Calculated properties

| Crystal | Space group | System | Functional | Result |
|---|---|---|---|---|
| InAl2N3 | P-3m1, trigonal | (0001) plane strained biaxially by +1% | PBE | a-axis length 3.057 Å; c 7.496 Å; crystallographic density D_x 5.768 g/cm^3; mean nearest-neighbor separation 2.125 Å; minimum distance from Al to its nearest neighbors 2.084 Å; distance from aluminum to the furthest atom in its first coordination sphere 2.116 Å |
| In2GaAsBi2 | P3m1 | at 2 GPa | PBEsol | a-axis length 4.437 Å; c 10.95 Å; crystallographic density D_x 7.048 g/cm^3; mean nearest-neighbor separation 2.646 Å; mean distance d_avg of the 4 nearest atoms from the Ga site 2.643 Å |
| NbTiSr2O6 | P4/mmm, tetragonal | (110) plane strained biaxially by -1.6% | PBEsol | a-axis length 5.573 Å; c 3.905 Å; crystallographic density D_x 5.643 g/cm^3; mean nearest-neighbor separation 2.116 Å; minimum distance from Sr to its nearest neighbors 2.756 Å; distance from strontium to the furthest atom in its first coordination sphere 2.792 Å |
| ordered W0.5Mo0.5N | P3m1, trigonal | - | PBEsol | a-axis length 2.904 Å; c 6.310 Å; crystallographic density D_x 11.09 g/cm^3; mean nearest-neighbor separation 1.978 Å |